Computed values

At the transition-state theory on rev-vdW-DF2//r²SCAN+rVV10 level, tetrakis(tert-butoxo)hafnium adsorbed on a full inhibitor layer of (dimethylamino)trimethylsilane (bound by SiMe3(NMe2) + H* → SiC3H9* + C2H7N; 2.8 per nm²) on non-crystalline SiO2 with 4.1 surface OH groups per square nanometer (10 Pa gas pressure, 1.45 nm² cell) (remark: not checked against measurements; one patch of a glass that a learned potential made; the slab has a lower form; with estimated vibrations) shows a log10 of the equilibrium fractional coverage by the intact molecule, ignoring reactions (250 °C) of -10.7.

At the transition-state theory on optB88-vdW//r²SCAN+rVV10 level, MoCl5 adsorbed on a full inhibitor layer of 2,2,6,6-tetramethyl-3,5-heptanedione (enol) (bound by Hthd + NH2* → C11H19O2* + NH3; 1.7 per nm²) on amorphous Si3N4 with surface densities of 4.3 NH2 and 4.3 NH per nm² (10 Pa gas pressure, 1.16 nm² cell) (remark: not checked against measurements; its electronic state is in doubt; one patch of a glass that a learned potential made; the slab has a lower form; with estimated vibrations) shows a log10 of the equilibrium fractional coverage by the intact molecule, ignoring reactions (400 °C) of -6.3.